Calculated properties

1. BeHg4STe4 (space group #44): LAK (remark: doubtful: it includes the strain energy of another functional's geometry) E_form -0.05 eV atom⁻¹
2. AuCuZnAl (space group #99): DFT-LDA (remark: doubtful: it includes the strain energy of another functional's geometry) E_form -0.22 eV atom⁻¹